Calculated properties

ClCsI5Nb [P1, triclinic] (on the lattice of RbNbI5Cl) was studied in GGA-PBEsol (remark: doubtful), where its mean electron effective mass equals 1.04 m_e. Within HSE06 hybrid DFT, Cl4Li2Mn [I-42m, tetragonal] (spins parallel) is found to have a net magnetic moment of 0.71 μB/atom. Within WC, Fe4PdAl5 [P4/mmm] is found to have a density of states within about 0.2 eV of the Fermi level of 0.856 states/eV per atom, a spin polarisation near the Fermi level of -57.61 % and a largest spin moment on one atom of 0.755 μB. Al4MnNi2Ru [P4/mmm, tetragonal] was studied in PBEsol+SOC, where its density of states within about 0.2 eV of the Fermi level equals 0.519 states/eV per atom, its largest spin moment on one atom equals 2.232 μB and its largest orbital moment on one atom, in size equals 0.052 μB. Within GGA-PBEsol, MnPd8 [I4/mmm, tetragonal] (spins alternating (101) planes) is found to have a net magnetic moment of 0.00 μB/atom. GaLa2Te [Cmcm, orthorhombic] was studied in HSE06 hybrid DFT, where its volume equals 31.3 Å³/atom. Al3As2B3Sb4 [P3m1, trigonal] was studied in AM05, where its density of states within about 0.4 eV of the Fermi level equals 0.141 states/eV per atom. Within r2SCAN meta-GGA, AgIn3NiRh [Amm2, orthorhombic] (-2% biaxial strain in the (001) plane) is found to have a lattice constant a of 3.132 Å, a lattice constant b of 4.519 Å, a lattice constant c of 14.21 Å, a density of 10.13 g/cm³, a mean distance to the nearest neighbour of 2.726 Å and a shortest distance from Ni to its first shell of neighbours of 2.665 Å. Within GGA-PBEsol, a two-dimensional crystal of SeSn2Te (+1.2% biaxial strain in its plane) (remark: doubtful: the gap is so narrow that the bands may be inverted) is found to have a mean electron effective mass of 0.10 m_e. Within MACE-MPA-0 (machine-learned potential), Au2MoPd6 [C2/m, monoclinic] (remark: without LO-TO splitting) is found to have a highest zone-center phonon frequency of 176 cm-1. LuNiPt2 [P4/mmm, tetragonal] was studied in PET-OMat-S (machine-learned potential) (remark: without LO-TO splitting), where its highest zone-center phonon frequency equals 178 cm-1. Within GGA-PBEsol, FeO6ScTi2 [R3, rhombohedral] is found to have a density of states within about 0.2 eV of the Fermi level of 0.387 states/eV per atom, a spin polarisation near the Fermi level of -98.92 % and a largest spin moment on one atom of 3.405 μB. Within r2SCAN meta-GGA, Au12SnZn3 [P4/mmm, tetragonal] (remark: doubtful: it includes the strain energy of another functional's geometry) is found to have a formation energy of -0.07 eV/atom. Within GGA-PBEsol, Sm2CrMoO8 [I-4m2] (+1.5% uniaxial strain along [001]) is found to have a mean transverse strain of -0.417 %. L12 AgCu3 [Pm-3m] was studied in DFT-LDA (remark: doubtful: the k-mesh, or the interpolation on it, may be too coarse), where its density of states within about 0.2 eV of the Fermi level equals 0.338 states/eV per atom and its mean Fermi velocity equals 8.805 10⁵ m/s. Within r2SCAN meta-GGA, PTa [P-62m, hexagonal] is found to have a formation energy of -0.41 eV/atom.